Calculations on CF2 adsorption on fluorinated rutile-phase GeO2(110) (5.6 F_t and 5.6 F_br per nm²) (undissociated, 0.93 molecules/nm²) with r²SCAN+rVV10 (remark: at best metastable, as a reacted form is lower in r2SCAN+rVV10) yield a shortest non-bonded adsorbate C to surface F distance of 2.75 angstrom and a largest change in carbon-fluorine bond length on adsorption of -0.009 angstrom.